Simulation summary

crystal, system, functional, remark, result
(112) slab of tetragonal WSi2 with one O atom substituted at the W site 5.1 Å below its Si-terminated surface, oxygen relaxes away from the ideal site, RPBE on rescaled rev-vdW-DF2 geometries, the same calculation in rev-vdW-DF2 missed its lab check on pure metals, ΔE for host + H2O(g) → host with O replacing one W + H2(g) + W(s) 3.61 eV
"Br_Si in NiSi2(111) (Si termination, depth 4.6 Å)", -, rev-vdW-DF2, this method missed its lab check on pure metals, "substitutional formation energy E_f (μ_Br from gaseous HBr minus 1/2 H2, μ_Si from bulk solid Si) 3.10 eV"
W in place of one Ir atom 4.4 Å below the Ir(111) surface, -, r2SCAN+rVV10 on rescaled rev-vdW-DF2 geometries, the same calculation in rev-vdW-DF2 missed its lab check on pure metals, E_f(W_Ir) with respect to solid W and Ir -1.30 eV
Br-doped stepped Mo(321) (one dopant atom on the Mo site 2.3 Å below the surface), -, RPBE on rescaled rev-vdW-DF2 geometries, the same calculation in rev-vdW-DF2 missed its lab check on pure metals, "substitutional formation energy E_f (μ_Br from gaseous HBr minus 1/2 H2, μ_Mo from bulk solid Mo) 4.43 eV; segregation energy relative to the equivalent site 4.0 Å below the surface (negative if this site is favored) 0.20 eV"
O substituting for one Ir atom at a depth of 0.8 Å in Si-terminated IrSi(011), "shortest axis b, longest axis c, oxygen relaxes out of the lattice site", rev-vdW-DF2, this method missed its lab check on pure metals, ΔE for host + H2O(g) → host with O replacing one Ir + H2(g) + Ir(s) 0.76 eV; segregation energy relative to the equivalent site 3.5 Å below the surface (negative if this site is favored) -1.03 eV
Na at an Ta site in a-Ru37Ta37N26, "sample mean, one value per site", PBEsol on r2SCAN geometries, not checked against measurements; a learned potential made the glass; only 2 sites gave a value, substitution energy with bulk Na and bulk Ta as reference states 2.44 eV
Ge in place of one Ru atom 2.1 Å below the Al/Ru-terminated RuAl(110) surface, -, rev-vdW-DF2, this method missed its lab check on pure metals, E_f(Ge_Ru) with respect to solid Ge and Ru 0.42 eV; segregation energy relative to the equivalent site 4.2 Å below the surface (negative if this site is favored) -0.59 eV
Na at an Ta site in a-TaC, "sample mean, one value per site", DFT (r2SCAN), not checked against measurements; a learned potential made the glass, substitution energy with bulk Na and bulk Ta as reference states 2.47 eV
I in place of one Si atom in the top plane of the Si-terminated C49-TiSi2(021) surface, "axes a < c < b, I relaxes off the site", BEEF-vdW on rescaled rev-vdW-DF2 geometries, the same calculation in rev-vdW-DF2 missed its lab check on pure metals; the real surface would probably be partly covered by its own adatoms, "substitutional formation energy E_f (μ_I from gaseous HI minus 1/2 H2, μ_Si from bulk solid Si) -1.62 eV; segregation energy relative to the equivalent site 5.4 Å below the surface (negative if this site is favored) -5.34 eV"
substitutional Br at the Al site 2.1 Å below the Al/Co-terminated CoAl(110) surface, -, rev-vdW-DF2, this method missed its lab check on pure metals, "substitutional formation energy E_f (μ_Br from gaseous HBr minus 1/2 H2, μ_Al from bulk solid Al) 4.52 eV; segregation energy relative to the equivalent site 4.1 Å below the surface (negative if this site is favored) -0.81 eV"
"P_Si in CoSi2(111) (Si termination, depth 6.1 Å)", -, RPBE on rescaled rev-vdW-DF2 geometries, the same calculation in rev-vdW-DF2 missed its lab check on pure metals; the thin clean slab is slightly more stable with its upper planes slid, "substitution energy of P for Si (P referenced to gas-phase PH3 minus 3/2 H2, Si to solid Si) 0.26 eV"
Mo in place of one Ru atom 4.2 Å below the Ru(0001) surface, -, BEEF-vdW on rescaled rev-vdW-DF2 geometries, the same calculation in rev-vdW-DF2 missed its lab check on pure metals, E_f(Mo_Ru) with respect to solid Mo and Ru -0.22 eV
Mg in place of one Rh atom 3.7 Å below the Rh(100) surface, -, r2SCAN+rVV10 on rescaled rev-vdW-DF2 geometries, the same calculation in rev-vdW-DF2 missed its lab check on pure metals, E_f(Mg_Rh) with respect to solid Mg and Rh -0.62 eV
As in place of one Ti atom in the top plane of the Ti(0001) surface, -, rev-vdW-DF2, "this method missed its lab check on pure metals; magnetic, but relaxed without spin", "substitution energy of As for Ti (As referenced to gas-phase AsH3 minus 3/2 H2, Ti to solid Ti) -3.72 eV; segregation energy relative to the equivalent site 4.5 Å below the surface (negative if this site is favored) -1.00 eV"
C-substituted Pd(111) (one host atom replaced in the top layer), carbon relaxes away from the ideal site, RPBE on rescaled rev-vdW-DF2 geometries, the same calculation in rev-vdW-DF2 missed its lab check on pure metals, "reaction energy for C substitution on the Pd site, consuming CH4(g) and producing 2 H2(g) and Pd(s) 2.31 eV; segregation energy relative to the equivalent site 4.5 Å below the surface (negative if this site is favored) -0.42 eV"
S_Rh substitutional defect 3.3 Å beneath the Si-terminated MnP-type RhSi(011) surface, lattice parameters b < a < c, rev-vdW-DF2, this method missed its lab check on pure metals, ΔE for host + H2S(g) → host with S replacing one Rh + H2(g) + Rh(s) 2.58 eV
substitutional Cu at a lattice site 1.9 Å below the ferromagnetic Co(0001) surface, -, rev-vdW-DF2, this method missed its lab check on pure metals, "Cu_Co defect formation energy (μ_Cu from solid Cu, μ_Co from ferromagnetic bulk Co) 0.52 eV; segregation energy relative to the equivalent site 4.0 Å below the surface (negative if this site is favored) 0.08 eV"
"Sb_Si in NiSi(111) (Ni/Si-terminated, site depth 2.5 Å)", lattice parameters b < a < c, RPBE on rescaled rev-vdW-DF2 geometries, the same calculation in rev-vdW-DF2 missed its lab check on pure metals, "substitution energy of Sb for Si (Sb referenced to gas-phase SbH3 minus 3/2 H2, Si to solid Si) 0.35 eV; segregation energy relative to the equivalent site 4.9 Å below the surface (negative if this site is favored) -0.08 eV"
Hf substituting for one Mo atom at a depth of 4.1 Å in Si-terminated Mo3Si(110), -, rev-vdW-DF2, this method missed its lab check on pure metals, E_f(Hf_Mo) with respect to solid Hf and Mo -0.15 eV
Au at an W site in a-WN, "sample mean, one value per site", DFT (r2SCAN), not checked against measurements; a learned potential made the glass, substitution energy with bulk Au and bulk W as reference states 2.42 eV
"Br-doped W(100) (one substitutional dopant, site 4.6 Å below the surface)", -, r2SCAN+rVV10 on rescaled rev-vdW-DF2 geometries, "the same calculation in rev-vdW-DF2 missed its lab check on pure metals; run without spin, though it may be magnetic", "substitutional formation energy E_f (μ_Br from gaseous HBr minus 1/2 H2, μ_W from bulk solid W) 5.95 eV"
"Si_Al in NiAl(100) (Al termination, depth 2.9 Å)", -, r2SCAN+rVV10 on rescaled rev-vdW-DF2 geometries, the same calculation in rev-vdW-DF2 missed its lab check on pure metals; the clean slab may be magnetic, E_f(Si_Al) with respect to solid Si and Al 0.52 eV
Cu in place of one Si atom in the top plane of the Si-terminated hexagonal MoSi2(10-11) surface, -, rev-vdW-DF2, this method missed its lab check on pure metals, E_f(Cu_Si) with respect to solid Cu and Si 1.17 eV; segregation energy relative to the equivalent site 4.5 Å below the surface (negative if this site is favored) 0.08 eV
As in place of one Cu atom 5.4 Å below the Cu(100) surface, -, RPBE on rescaled rev-vdW-DF2 geometries, the same calculation in rev-vdW-DF2 missed its lab check on pure metals, "substitution energy of As for Cu (As referenced to gas-phase AsH3 minus 3/2 H2, Cu to solid Cu) -0.17 eV"
Cu substituting for one Ta atom at a depth of 4.0 Å in Al-terminated Al3Ta(110), -, rev-vdW-DF2, this method missed its lab check on pure metals, E_f(Cu_Ta) with respect to solid Cu and Ta 1.47 eV
F occupying a single Al vacancy 2.7 Å below the γ-TiAl(110) surface with Al termination, "4-atom cell indexing, off-site relaxation of F", rev-vdW-DF2, this method missed its lab check on pure metals, "substitutional formation energy E_f (μ_F from gaseous HF minus 1/2 H2, μ_Al from bulk solid Al) 1.48 eV; segregation energy relative to the equivalent site 5.5 Å below the surface (negative if this site is favored) -0.09 eV"
Rh at an Pd site in a-Pd80Si20, "sample mean, one value per site", PBEsol on r2SCAN geometries, not checked against measurements; a learned potential made the glass, substitution energy with bulk Rh and bulk Pd as reference states 0.39 eV
"Pt-doped Al(111) (one substitutional dopant, site 2.4 Å below the surface)", -, RPBE on rescaled rev-vdW-DF2 geometries, the same calculation in rev-vdW-DF2 missed its lab check on pure metals, E_f(Pt_Al) with respect to solid Pt and Al -1.78 eV
Ga substituting for one Nb atom at a depth of 3.3 Å in Si-terminated NbSi2(10-12), -, r2SCAN+rVV10 on rescaled rev-vdW-DF2 geometries, the same calculation in rev-vdW-DF2 missed its lab check on pure metals, "substitution energy of Ga for Nb (Ga referenced to gas-phase GaH3 minus 3/2 H2, Nb to solid Nb) 2.13 eV; segregation energy relative to the equivalent site 4.1 Å below the surface (negative if this site is favored) -0.50 eV"
Al in place of one Zr atom 1.1 Å below the Si-terminated ZrSi2(021) surface, axes c < a < b, r2SCAN+rVV10 on rescaled rev-vdW-DF2 geometries, the same calculation in rev-vdW-DF2 missed its lab check on pure metals, E_f(Al_Zr) with respect to solid Al and Zr 2.96 eV
Mg in place of one Al atom in the top plane of the Al-terminated θ-CuAl2(001) surface, -, BEEF-vdW on rescaled rev-vdW-DF2 geometries, "the same calculation in rev-vdW-DF2 missed its lab check on pure metals; run without spin, though it may be magnetic", E_f(Mg_Al) with respect to solid Mg and Al -0.25 eV; segregation energy relative to the equivalent site 4.7 Å below the surface (negative if this site is favored) -0.30 eV
Hf substituting for one Ti atom at a depth of 1.3 Å in Al-terminated Al3Ti(110), -, rev-vdW-DF2, this method missed its lab check on pure metals, E_f(Hf_Ti) with respect to solid Hf and Ti 0.11 eV